r²SCAN predicts that ScBe5 [P6/mmm] has a ρ of 2.39 g/cm3, an E_hull (compound itself excluded from the hull) of -36 meV atom⁻¹, a cohesion energy of 4.05 eV atom⁻¹ and a total DOS at the Fermi energy of 0.24 per eV per atom. Measurements on it find a density of 2.381 g/cm³ (X-ray density). r²SCAN predicts that MgAuIn [Pnma] has a ρ of 9.02 g/cm3, an E_hull (compound itself excluded from the hull) of 57 meV atom⁻¹, a cohesion energy of 2.92 eV atom⁻¹ and a total DOS at the Fermi energy of 0.30 per eV per atom. r²SCAN gives YMg2Rh4Bi [P4/mmm] a ρ of 9.38 g/cm3, a cohesion energy of 4.53 eV atom⁻¹ and a total DOS at the Fermi energy of 0.25 per eV per atom. r²SCAN gives Mn3Pt2CuSb3 [Imm2] a ρ of 9.25 g/cm3, an E_hull (compound itself excluded from the hull) of -1 meV atom⁻¹, a cohesion energy of 4.08 eV atom⁻¹ and a total DOS at the Fermi energy of 0.23 per eV per atom. r²SCAN predicts that Li4CuZnO4 [Pmm2] has a ρ of 3.88 g/cm3, an E_hull (compound itself excluded from the hull) of 75 meV atom⁻¹ and a cohesion energy of 3.94 eV atom⁻¹. GGA-PBE gives Cu2O(SO4) (copper(II) oxysulfate) [C2/m] a ρ of 3.93 g/cm3, an E_hull (compound itself excluded from the hull) of 13 meV atom⁻¹ and a cohesion energy of 4.11 eV atom⁻¹. When it is measured, the density is 4.17 g/cm³ (dolerophanite, specific gravity). r²SCAN gives Li5Ir2P [P4/mmm] (treated as non-magnetic) a ρ of 7.04 g/cm3, a cohesion energy of 3.47 eV atom⁻¹ and a total DOS at the Fermi energy of 0.50 per eV per atom. GGA-PBE gives MgC2 [P42/mnm] a ρ of 2.07 g/cm3, an E_hull (compound itself excluded from the hull) of 424 meV atom⁻¹ and a cohesion energy of 5.32 eV atom⁻¹. When it is measured, the density is 2.1 g/cm³ (tetragonal). GGA-PBE gives HfSi2C3 [R3m] a ρ of 6.42 g/cm3, an E_hull (compound itself excluded from the hull) of 356 meV atom⁻¹ and a cohesion energy of 6.60 eV atom⁻¹. r²SCAN gives rock salt tantalum(IV) carbide a ρ of 14.43 g/cm3, an E_hull (compound itself excluded from the hull) of -32 meV atom⁻¹, a cohesion energy of 8.47 eV atom⁻¹ and a total DOS at the Fermi energy of 0.30 per eV per atom. Experiment gives TaC (Fm-3m) a density of 14.65 g/cm³ (cubic, single crystal, 298 K) and a cohesive energy of 8.46 eV per atom (NaCl type). GGA-PBE predicts that YPd2Ga [Pnma] has a ρ of 8.29 g/cm3, an E_hull (compound itself excluded from the hull) of -27 meV atom⁻¹, a cohesion energy of 4.45 eV atom⁻¹ and a total DOS at the Fermi energy of 0.61 per eV per atom. r²SCAN gives Ca2EuSbO6 [R3] a ρ of 5.41 g/cm3, an E_hull (compound itself excluded from the hull) of 34 meV atom⁻¹ and a cohesion energy of 5.31 eV atom⁻¹. r²SCAN predicts that LiAgO2 [I4_122] has a ρ of 5.26 g/cm3, an E_hull (compound itself excluded from the hull) of 35 meV atom⁻¹ and a cohesion energy of 3.40 eV atom⁻¹. r²SCAN+U gives MnReBr6 [P-31m] a ρ of 4.67 g/cm3 and an E_hull (compound itself excluded from the hull) of -1 meV atom⁻¹. r²SCAN gives LuYNi2 [Pmc21] a ρ of 8.22 g/cm3, an E_hull (compound itself excluded from the hull) of 5 meV atom⁻¹, a cohesion energy of 4.85 eV atom⁻¹ and a total DOS at the Fermi energy of 0.61 per eV per atom. r²SCAN predicts that MgGeF6 (magnesium hexafluorogermanate) [R-3] has a ρ of 3.68 g/cm3, an E_hull (compound itself excluded from the hull) of -122 meV atom⁻¹ and a cohesion energy of 4.50 eV atom⁻¹. r²SCAN predicts that NaAgCO3 [C2/m] has a ρ of 4.29 g/cm3 and a cohesion energy of 4.71 eV atom⁻¹. r²SCAN gives AlSbO4 [Pnc2] a ρ of 5.84 g/cm3, an E_hull (compound itself excluded from the hull) of 34 meV atom⁻¹ and a cohesion energy of 5.20 eV atom⁻¹. GGA-PBE predicts that BiPdSe [P213] has a ρ of 9.38 g/cm3, an E_hull (compound itself excluded from the hull) of -5 meV atom⁻¹, a cohesion energy of 3.32 eV atom⁻¹ and a total DOS at the Fermi energy of 0.43 per eV per atom. In experiments on BiPdSe (P213), the density is 9.86 g/cm³ (padmaite). r²SCAN+rVV10 gives AgAlP2Se6 [P2/c] a ρ of 4.71 g/cm3 and a cohesion energy of 3.39 eV atom⁻¹. r²SCAN+rVV10 gives KBaPb6 [Fm-3m] a ρ of 9.27 g/cm3, an E_hull (compound itself excluded from the hull) of 59 meV atom⁻¹, a cohesion energy of 3.01 eV atom⁻¹ and a total DOS at the Fermi energy of 0.56 per eV per atom. r²SCAN+rVV10 gives KZrTe2 [R3m] a ρ of 5.20 g/cm3 and a cohesion energy of 4.15 eV atom⁻¹. GGA-PBEsol gives AgBiTe2 (silver bismuth ditelluride) [P3m1] a ρ of 7.76 g/cm3. Experiment gives AgBiTe2 (phase not stated) a density of 8.14 g/cm³ (X-ray density). GGA-PBE gives RbLuO2 [R-3m] a ρ of 7.26 g/cm3, an E_hull (compound itself excluded from the hull) of -62 meV atom⁻¹ and a cohesion energy of 5.45 eV atom⁻¹. Experimentally, it has a density of 7.6 g/cm³. r²SCAN gives Rh3Si [Pnma] a ρ of 10.48 g/cm3, an E_hull (compound itself excluded from the hull) of 33 meV atom⁻¹, a cohesion energy of 5.78 eV atom⁻¹ and a total DOS at the Fermi energy of 0.53 per eV per atom. r²SCAN gives KCrH3 [P63/mmc] a ρ of 2.06 g/cm3, an E_hull (compound itself excluded from the hull) of 65 meV atom⁻¹, a cohesion energy of 2.42 eV atom⁻¹ and a total DOS at the Fermi energy of 0.10 per eV per atom. r²SCAN gives Mn2CrHf2N5 [C2/m] a ρ of 9.04 g/cm3, an E_hull (compound itself excluded from the hull) of 32 meV atom⁻¹ and a cohesion energy of 5.87 eV atom⁻¹. r²SCAN predicts that Mn5VO8 [F-43m] has a ρ of 4.90 g/cm3, an E_hull (compound itself excluded from the hull) of 84 meV atom⁻¹, a cohesion energy of 5.21 eV atom⁻¹ and a total DOS at the Fermi energy of 0.67 per eV per atom. r²SCAN+rVV10 gives KYTe2 [R-3m] a ρ of 4.55 g/cm3, an E_hull (compound itself excluded from the hull) of -161 meV atom⁻¹ and a cohesion energy of 4.23 eV atom⁻¹. r²SCAN+U+rVV10 gives Ni(OH)3·H2O [C2] a ρ of 3.11 g/cm3 and an E_hull (compound itself excluded from the hull) of 60 meV atom⁻¹. r²SCAN gives LaZrSe2 [R-3m] a ρ of 6.70 g/cm3, an E_hull (compound itself excluded from the hull) of 190 meV atom⁻¹, a cohesion energy of 5.38 eV atom⁻¹ and a total DOS at the Fermi energy of 0.52 per eV per atom. r²SCAN gives Rb2Nb3Re3Te6 [P-6] a ρ of 7.24 g/cm3, an E_hull (compound itself excluded from the hull) of 36 meV atom⁻¹ and a cohesion energy of 4.64 eV atom⁻¹.